First-principles data

B2GP-PLYP-D3(BJ)//ωB97X-D3(BJ) gives the gas-phase dissociative ionization e⁻ + Mo(acac)2 → Mo(acac) + acac⁺ (rearranged) + 2 e⁻ (acac: acetylacetonato) (remark: not checked against measurements; a ground state's spin is unsure) a 0 K thermochemical limit for the reaction of 14.07 eV.
CCSD(T)//ωB97X-D3(BJ) predicts that the gas-phase dissociative ionization e⁻ + SiH2FI → SiHFI + H⁺ + 2 e⁻ (remark: not checked against measurements) has a 0 K thermochemical limit for the reaction of 17.50 eV.
PBE0-D3(BJ)//ωB97X-D3(BJ) predicts that the gas-phase DEA reaction CF₂Br₂ + e⁻ → CF₂Br + Br⁻ (remark: not checked against measurements) has a 0 K thermochemical limit for the reaction of -0.60 eV.
ωB97M-V//ωB97X-D3(BJ) predicts that the gas-phase dissociative electron attachment e⁻ + GaMe2I → GaMe2⁻ + I (remark: not checked against measurements) has a 0 K thermochemical limit for the reaction of 2.38 eV.
B2GP-PLYP-D3(BJ)//ωB97X-D3(BJ) gives the gas-phase dissociative electron attachment e⁻ + P(O)H → PO⁻ + H (remark: not checked against measurements) a 0 K thermochemical limit for the reaction of 1.62 eV.
r²SCAN-D4//ωB97X-D3(BJ) gives the gas-phase reaction e + SnHCl₂ → SnCl₂ + H⁺ + 2e (remark: not checked against measurements) a 0 K thermochemical limit for the reaction of 14.73 eV.
ωB97M-V//ωB97X-D3(BJ) gives the gas-phase ion-pair formation e⁻ + SnMe2(OH)2 → SnMe(OH)2⁺ + CH3⁻ + e⁻ (remark: not checked against measurements) a 0 K thermochemical limit for the reaction of 10.07 eV.
ωB97M-V//ωB97X-D3(BJ) predicts that the gas-phase dissociative ionization e⁻ + MePO3H2 → CH2P(O)(OH)2 + H⁺ + 2 e⁻ (parent molecule: methylphosphonic acid) (remark: not checked against measurements) has a 0 K thermochemical limit for the reaction of 17.87 eV.
r²SCAN-D4//ωB97X-D3(BJ) predicts that the gas-phase dissociative electron attachment e⁻ + WO(OMe)2 → W(OMe)2⁻ + O (remark: not checked against measurements) has a 0 K thermochemical limit for the reaction of 7.70 eV.
PBE0-D3(BJ)//ωB97X-D3(BJ) predicts that the gas-phase dissociative ionization e⁻ + MoOCl(NEtMe) → MoO(NEtMe)⁺ + Cl + 2 e⁻ (remark: not checked against measurements; a ground state's spin is unsure) has a 0 K thermochemical limit for the reaction of 11.52 eV.
r²SCAN-D4//ωB97X-D3(BJ) gives the gas-phase dissociative ionization e⁻ + ZnEt(OH) → ZnEt⁺ + OH + 2 e⁻ (remark: not checked against measurements) a 0 K thermochemical limit for the reaction of 11.30 eV.
CCSD(T)//ωB97X-D3(BJ) predicts that the gas-phase dissociative electron attachment e⁻ + PH2(OtBu) → PH2 + OtBu⁻ (remark: not checked against measurements) has a 0 K thermochemical limit for the reaction of 1.50 eV.